Calculated properties

Crystal	Symmetry	Functional	Result
ScTaS4	P2/m	HSE06 with spin-orbit coupling	signed inversion gap at the HSE06 level (positive if normal, negative if inverted) 0.65 eV; Eg (HSE06+SOC) 0.53 eV; topological gap (HSE06) 0.00 eV
ThCuSbO	P4/nmm	HSE06 with spin-orbit coupling	signed inversion gap at the HSE06 level (positive if normal, negative if inverted) -0.31 eV; topological gap (HSE06) 0.00 eV
chalcopyrite CuInSe2	I-42d	HSE06 with spin-orbit coupling	signed inversion gap at the HSE06 level (positive if normal, negative if inverted) 0.71 eV; Eg (HSE06+SOC) 0.70 eV; topological gap (HSE06) 0.00 eV
PtI2Br2	Cmmm	HSE06 with spin-orbit coupling	signed inversion gap at the HSE06 level (positive if normal, negative if inverted) 1.63 eV; Eg (HSE06+SOC) 0.64 eV; topological gap (HSE06) 0.00 eV
half-Heusler ScNiBi	-	HSE06 with spin-orbit coupling	signed inversion gap at the HSE06 level (positive if normal, negative if inverted) 0.96 eV; Eg (HSE06+SOC) 0.18 eV; topological gap (HSE06) 0.00 eV